Simulation summary

Task: estimate the PBE0-D3(BJ)/SMD//B3LYP-D4 result for the HF-assisted Si-Ge hydrolysis step in aqueous etching of SiGe (modeled by the Si(GeH$_3$)(OH)$_2$-GeH$_3$ cluster) (3 additional explicit water molecules, 1 M etchant, direct pathway without adduct formation) (remark: this method missed its lab check; ωB97M-V's barriers for Ge and SiGe are far above those from measured etch rates).
Answer: ΔG‡ at 25 °C (maximum rise in G from the reactants or any prior minimum) 81.5 kJ mol⁻¹ and lg(k/s⁻¹) per bond from Eyring theory at 25 °C and c(etchant) = 1 mol/L -1.5

Task: estimate the ωB97M-V/SMD//B3LYP-D4 result for HF attack on the [BF$_2$(OH)-OH]⁻ ion in water with cleavage of its B-O bond (dissociative reaction path, 1 M etchant, 3 added explicit waters) (remark: this method missed its lab check; rough, as its top isn't a saddle).
Answer: ΔG‡ at 25 °C (maximum rise in G from the reactants or any prior minimum) 62.0 kJ mol⁻¹, lg(k/s⁻¹) per bond from Eyring theory at 25 °C and c(etchant) = 1 mol/L 1.9 and log_10 of the per-bond second-order Eyring rate constant (M⁻¹ s⁻¹) at 25 °C in the dilute limit 1.9

Q: What does LC-ωPBE-D3(BJ)/SMD//B3LYP-D4 give for Si–Ge bond cleavage in SiF$_3$-GeH$_3$ (a cluster model of SiGe) by HF$_2$⁻ in aqueous solution (3 additional explicit H₂O, etchant at 1 mol L⁻¹, associative reaction path) (remark: this method missed its lab check; ωB97M-V's barriers for Ge and SiGe are far above those from measured etch rates)?
A: The ΔG‡ at 25 °C (maximum rise in G from the reactants or any prior minimum) is 59.9 kJ mol⁻¹ and the lg(k/s⁻¹) per bond from Eyring theory at 25 °C and c(etchant) = 1 mol/L is 2.3.

Task: estimate the PBE0-D3(BJ)/SMD//B3LYP-D4 result for the scission by aqueous OH⁻ of the Ge–N bond in a Ge(OH)$_3$-NHGe(OH)$_3$ cluster modeling the oxidized surface of germanium nitride (3 additional explicit H₂O, etchant at 1 mol L⁻¹, associative reaction path) (remark: this method missed its lab check).
Answer: ΔG‡ at 25 °C (maximum rise in G from the reactants or any prior minimum) 24.3 kJ mol⁻¹ and lg(k/s⁻¹) per bond from Eyring theory at 25 °C and c(etchant) = 1 mol/L 8.5